low-density amorphous structure of InGaZnO4 at 5.24 grams per cubic centimetre, 24 Ga atoms, defect-free, quenched sample 7 by r2SCAN meta-GGA (remark: not checked against measurements; a learned potential made the glass) => standard deviation of the initial-state Ga 1s core-level shift across atoms 0.19 eV, lowest initial-state Ga 1s core-level shift (CLS) with respect to the mean binding energy -0.44 eV, maximum initial-state Ga 1s binding-energy shift relative to the mean over these atoms 0.41 eV
InGaZnO4 (R3m) with Sn on 25% of the In sites (3.1×10²¹ cm⁻³), crystal with Ga and Zn in separate layers, periodic array of neutral dopants, at the undoped r2SCAN lattice, no spin-orbit coupling by TASK on r²SCAN geometries (remark: the same calculation in HSE06 missed its lab check) => calculated band-gap change ΔEg for jellium electron doping of the pure host to the same carrier concentration -0.074 eV, optical band gap widening (undoped host, same electron concentration, jellium background) 1.866 eV, optical mass m_opt with the donors replaced by host atoms and jellium at the same free-electron count 0.649 m_0, intraband plasma frequency of the pure host at equal electron doping with a homogeneous neutralizing background 2.55 eV
bare Mo(110) surface, butyl(dimethylamino)dimethylsilane adsorbed, 1.12 nm² cell by transition-state theory on rev-vdW-DF2//r²SCAN+rVV10 (remark: this method missed its lab check on desorption; crowded by its periodic images) => activation energy for molecular desorption from the Arrhenius equation at 250 °C 1.38 eV, log10 k_des (k_des in s⁻¹) for desorption of the intact molecule at 150 °C 3.6, log10 k_des (k_des in s⁻¹) for desorption of the intact molecule at 250 °C 6.7, log10 k_des (k_des in s⁻¹) for desorption of the intact molecule at 350 °C 8.9, log10 k_des (k_des in s⁻¹) for desorption of the intact molecule at 450 °C 10.4
amorphous Ga-Zn oxide (Ga:Zn = 2:1), Ga atom (neighbours O at 1.84, 1.85 and 1.88 Å; nearest metal Ga at 2.88 Å; 1.62 Å from the defect) with the most spin in its sphere at an O vacancy (charge +1; the missing O was bonded to 2 Ga and 1 Zn; nearest metals Ga at 1.6 Å, Zn at 2.0 Å, Ga at 2.5 Å, Zn at 2.9 Å and Ga at 3.1 Å) by HSE06 on r²SCAN geometries (remark: a learned potential made the glass; this form is never the stable one in HSE06) => s contribution to the local spin moment in the PAW sphere 0.132 electrons, p-orbital spin population in the atom's PAW sphere 0.129 electrons, d contribution to the atomic spin moment inside the PAW sphere 0.007 electrons